Calculated properties

- Bi2MnGaO6 [P1, #1]: r2SCAN+U and HSE06 static dielectric constant 41.1